| Crystal | System | Method | Remark | Result |
|---|---|---|---|---|
| Si(100)-(2×1) surface made up of H–Si–Si–NH2 dimers with all NH2 groups on one side of the row | band of the antisymmetric N-H stretch of NH2 bonded to Si (2 modes per cell) at the reacting site before the step N-H* + Hf(NEtMe)4 → N-Hf(NEtMe)3* + HNEtMe, 1.2 nm² cell | r²SCAN+rVV10 | - | average bond length for the stretching mode 1.013 angstrom; longitudinal Cartesian force constant between the bonded atoms 41.3 eV/Å² |
| water-induced Si–H scission in the Si model cluster Si(SiH3)3-H under aqueous conditions | no further explicit waters, etchant at 1 mol/L, direct path with no adduct | ωB97M-V/C-PCM//B3LYP-D4 | this method missed its lab check; the change with temperature is unreliable | per-bond log10 TST rate (rate in s⁻¹) in water alone at T = 80 °C -15.7; per-bond log10 TST rate (rate in s⁻¹) in water alone at T = 160 °C -11.2 |